compound  symmetry  case  method  remark  result
baddeleyite-type hafnia  -  barium–fluorine defect pair (BaHf–FO), charge 0, spin 1/2, on the O site with 3 Hf at a mean 2.08 Å, about C1 symmetry, nucleus: F with 2 Hf at 2.06 to 2.19 Å and 1 Ba at 2.40 Å, part of the defect, 4.95 Å from the atom with the most spin  r2SCAN on HSE06 geometries  this charge is never the stable one  Voronoi atomic spin population ρ 0.000 electrons
4H-silicon carbide  -  gallium–scandium defect pair (GaSi–ScSi), 4H polytype, charge -1, spin 1/2, on the hexagonal site of Si and the quasi-cubic site of Si, about Cs symmetry, nucleus: Si with 4 C at 1.87 to 1.89 Å, 4.51 Å from the atom with the most spin, mean of 2 alike  r2SCAN on HSE06 geometries  -  Voronoi atomic spin population ρ 0.008 electrons
m-zirconium dioxide  -  nitrogen–titanium defect pair (NO–TiZr), charge 0, spin 1/2, on the O site with 3 Zr at a mean 2.09 Å, about C1 symmetry, nucleus: Zr with 6 O at 2.03 to 2.28 Å and 1 N at 2.24 Å, 2.24 Å from the atom with the most spin  HSE  this charge is never the stable one  Voronoi atomic spin population ρ -0.007 electrons; site-projected net spin of s character (PAW sphere) -0.002 electrons; d-orbital spin population in the atom's PAW sphere -0.008 electrons
ordered Hf0.5Zr0.5O2  Pc  lanthanum–silicon defect pair (LaZr–SiHf), polar orthorhombic phase, Hf and Zr in alternate (001) planes, charge 0, spin 1/2, about C1 symmetry, nucleus: Zr with 7 O at 2.03 to 2.41 Å, 2.05 Å from the atom with the most spin  r2SCAN on HSE06 geometries  a lower, rearranged state exists  Voronoi atomic spin population ρ -0.008 electrons
hafnium orthosilicate  I41/amd  lanthanum–hydrogen defect pair (La_{Hf}–H_{i}), charge +1, spin 1/2, about C1 symmetry, nucleus: Hf with 8 O at 2.03 to 2.30 Å, 2.08 Å from the atom with the most spin  HSE  the defect's images may have set the spin's place  Voronoi atomic spin population ρ -0.013 electrons; p contribution to the site's PAW-sphere spin magnetisation -0.001 electrons; d-orbital spin population in the atom's PAW sphere -0.012 electrons
diamond cubic silicon  -  gold–iron defect pair (Au_{Si}–Fe_{i}), charge +1, spin 1, about Cs symmetry, nucleus: Si with 4 Si at 2.35 to 2.36 Å, 4.94 Å from the atom with the most spin  PBEsol on HSE06 geometries  another electronic state than HSE06's; may be spin-contaminated  Voronoi atomic spin population ρ -0.005 electrons
zinc-blende indium(III) phosphide  -  nitrogen–vacancy defect pair (NP–VIn), charge -2, spin 1/2, about Cs symmetry, nucleus: P with 4 In at 2.56 to 2.58 Å, 4.04 Å from the atom with the most spin  PBEsol on HSE06 geometries  -  Voronoi atomic spin population ρ 0.046 electrons
rutile stannic oxide  P42/mnm  rhodium incorporated on the tin sublattice (RhSn), charge +1, spin 1, about D2h symmetry, nucleus: Sn with 6 O at 2.05 to 2.10 Å, 3.2 Å from the atom with the most spin, mean of 2 alike  r2SCAN on HSE06 geometries  -  Voronoi atomic spin population ρ -0.003 electrons